DFT results

Calculations on Bi at the Sn position in La9AlSn2 (P4/mmm) (1 out of 4) with PET-OMat-S (machine-learned potential) yield a substitutional energy of 0.0 eV. Calculations on O at the N position (site 2 of 3) in Nb3CN2 (P-6m2) (1 out of 16) with DFT (PBEsol) yield a substitutional energy of -1.7 eV. Calculations on Cd at the Al position (next to 5 Al, 4 Co and 1 Sc) in ScCo4Al8 (Immm) (1 out of 16) with hybrid DFT (HSE06) yield a substitutional energy of 1.4 eV. Calculations on Si at the Ge position in stannite-type Cu2ZnGeS4 (1 out of 5) with DFT (r2SCAN) yield a substitutional energy of -0.9 eV.